First-principles data

r²SCAN+rVV10 run on C₇H₁₁N₃O₂S (P1̄) finished: B_0 = 16 GPa